Sc₄AsTeSeS (No. 74), Imma order with 100% unlike pairs | MACE-MPA-0 (machine-learned potential) | enthalpy of formation: -1.5 eV per atom
CaNi₂GeSi (No. 129), on the lattice of CaPt2GeSi | MACE-MPA-0 (machine-learned potential) | bulk modulus K: 47 GPa
Mg₂ScCrO₆ (magnesium scandium chromium oxide) (No. 12), on the lattice of Mg2ScMoO6 | PBEsol | calculated bandgap: 0.0 eV
SrMgS₂O₈ (No. 148) | HSE06 | calculated bandgap: 8.3 eV
FePd2PtNi4 (P2/m) | r2SCAN | N(E) within ~0.4 eV of EF: 0.854 states/eV per atom | degree of spin polarisation around EF: -63.34 % | maximum site-projected spin moment: 3.404 μ_B | relative energy vs. Pmmm ordering: 1.481 meV per atom
Hg₂Cd₆S₇Se (No. 156), +2% biaxial strain in the (11-20) plane | PBEsol | atomic volume: 26 Å³/atom
intermetallic CrPt₂Ga (No. 123) | AM05 | magnetic moment: 0.0 μB/atom
W₂IrCo₂Si₄ (tungsten iridium cobalt silicide) (No. 156) | HSE06 | atomic volume: 14 Å³/atom